DFT results

| compound | symmetry | method | result |
|---|---|---|---|
| MnFe3Ni6 | P21/m | r²SCAN | avg. Bader charge (Mn) 0.61 e; avg. Bader charge (Fe) 0.36 e; avg. Bader charge (Ni) -0.28 e |
| barium oxide BaO2 | Cmce | r²SCAN | avg. Bader charge (Ba) 1.58 e; avg. Bader charge (O) -0.79 e |
| NbSeBr3 | P2/c | r²SCAN+rVV10 | avg. Bader charge (Nb) 1.74 e; avg. Bader charge (Se) -0.22 e; avg. Bader charge (Br) -0.51 e |
| SrScZn2 | P4/mmm | r²SCAN | avg. Bader charge (Sr) 1.22 e; avg. Bader charge (Sc) 1.43 e; avg. Bader charge (Zn) -1.33 e |
| palladium platinum telluride PdPtTe4 | P2/m | r²SCAN+rVV10 | avg. Bader charge (Pd) -0.17 e; avg. Bader charge (Pt) -0.45 e; avg. Bader charge (Te) 0.15 e |
| Mg-Pd-Sn compound Mg2Pd3Sn | Cmmm | r²SCAN | avg. Bader charge (Mg) 1.60 e; avg. Bader charge (Pd) -1.20 e; avg. Bader charge (Sn) 0.41 e |
| cesium nickel tungsten sulfide Cs2NiWS4 | Fddd | r²SCAN+rVV10 | avg. Bader charge (Cs) 0.82 e; avg. Bader charge (Ni) 0.36 e; avg. Bader charge (W) 1.62 e; avg. Bader charge (S) -0.91 e |
| GeS | Fddd | r²SCAN | avg. Bader charge (Ge) 0.90 e; avg. Bader charge (S) -0.90 e |
| Ba2AgCuS2F2 | P-4m2 | r²SCAN | avg. Bader charge (Ag) 0.28 e; avg. Bader charge (Ba) 1.59 e; avg. Bader charge (Cu) 0.43 e; avg. Bader charge (S) -1.10 e; avg. Bader charge (F) -0.85 e |
| zirconium manganese nitride Zr3MnN | Cmcm | r²SCAN | avg. Bader charge (Zr) 1.16 e; avg. Bader charge (Mn) -1.52 e; avg. Bader charge (N) -1.95 e |
| potassium cerium zinc telluride KCeZnTe3 | Cmcm | r²SCAN+rVV10 | avg. Bader charge (K) 0.82 e; avg. Bader charge (Ce) 1.70 e; avg. Bader charge (Zn) 0.50 e; avg. Bader charge (Te) -1.01 e |
| Rb5Re2N6 | C2/c | r²SCAN | avg. Bader charge (Rb) 0.82 e; avg. Bader charge (Re) 2.03 e; avg. Bader charge (N) -1.36 e |